DFT-r2SCAN predicts that wurtzite SiC (initially wurtzite) has a structural energy difference relative to the Cm form of -709.1 meV per atom.